r²SCAN+rVV10 predicts that a PdHg(110) (P4/mmm)/Ti(10-11) (P6_3/mmc) stack, coincidence cell 4 has a work of separation (WoS) of 3.62 J/m², a shortest nearest-neighbor distance across the interface of 2.59 Å and a contact potential across the interface of 0.557 eV.